Calculated properties

OH* → H* + O* on Si-terminated Mo3Si(110) with 17.7 O/nm² preadsorbed (1.35 nm² surface supercell) was studied in optB88-vdW//rev-vdW-DF2 (remark: the same calculation in rev-vdW-DF2 missed its lab check on clean surfaces' barriers; the surface itself rearranges; the layer rearranges into a lower form than its reference; the layer has a lower arrangement that the search missed; the barrier may be too high, as the path starts above the reactants' lowest state; counts from the reactant's rearranged layer; the top may be too high, as its layer is in a higher form than the reactant's; may include a further rebuilding of the surface), where its transition-state energy relative to the adsorbed reactant equals 2.83 eV. Within r²SCAN molecular dynamics, the recoil ejection of HfCl from the surface of initially bare monoclinic HfO2(-111), then modified (added HCl: 3.1 per nm²) (kick along the outward normal to the group HfCl as a whole, which has 5 Hf-O bonds to the surface and whose Hf lies 2.47 Å below the highest atom, 1.31 nm² cell at 0 K, one trajectory after a recoil of 25.35 eV, the departing fragment being the kicked atoms with any ligands that hung on them, less any that have broken away) is found to have a sphere-projected magnetic moment of the leaving fragment at 277.3 fs of 0.02 Bohr magnetons and a sphere-projected magnetic moment of the leaving fragment at 317.8 fs of 0.01 Bohr magnetons.